DFT results

Crystal; Symmetry; Theory; Remark; b [Å]
TiSi2O6; C222; DFT (PBEsol); doubtful; 9.434